Calculated properties

Compound & Case & Theory & Remark & Reverse activation barrier from the separately adsorbed products [eV] \\
\hline
the reaction Ta((CH3)3CN)(N(CH3)2)* → Ta(N(CH3)2)* + (CH3)3CN* on Al-terminated Al3Ta(110) precovered with 17.2 Al per nm² & 1.4 nm² cell & r²SCAN+rVV10//rev-vdW-DF2 & the same calculation in rev-vdW-DF2 missed its lab check on clean surfaces' barriers; the surface itself rearranges; an adsorbed state may be short-lived; the barrier may be too high, as the path starts above the reactants' lowest state; the saddle has no imaginary mode on a rigid slab; a lower path, on which other bonds change too, may exist & 1.12 \\
the reaction SiHCl3* → SiHCl2* + Cl* on Co/Si-terminated CoSi(100) precovered with 3.2 Me-amd per nm² & 1.56 nm² cell, Me-amd: N,N'-dimethylacetamidinate & optB88-vdW//rev-vdW-DF2 & the same calculation in rev-vdW-DF2 missed its lab check on clean surfaces' barriers; the layer rearranges into a lower form than its reference; the layer has a lower arrangement that the search missed; the barrier may be too low, as DFT didn't follow the whole path & 1.06 \\